compound, symmetry, case, functional, enthalpy of formation [eV atom⁻¹]
CdAuSn, No. 194, -, DFT (PBEsol), 0.0
WSiAs, No. 129, -, DFT (PBE), -0.1
NbMo5Pt2, No. 115, -, DFT (PBEsol), -0.2
AlB2N2P, P3m1, -, LAK, -0.7
ScInAl2N4, No. 99, -, MACE-MPA-0+D3(BJ) (machine-learned potential), -1.1
HfMoC, P3m1, -, r2SCAN meta-GGA, -0.5
CaMg2SbAs, No. 156, 1 + 1 superlattice, DFT (PBEsol), -0.8
Ba2PI, No. 166, -, PET-OMat-S+D3(BJ) (machine-learned potential), -1.6